Calculated properties

formula	space group	system	theory	electron effective mass [m_e]
GaB4N5	R3m	(10-10) biaxial strain, ε = +1%	r2SCAN	0.50
rock-salt LiCl	-	(110) biaxial strain, ε = +3%	PBEsol	0.46
ScIn3N4	Cm	-	PBE	0.12
Sr2SbCl	P3m1	-	LDA	0.26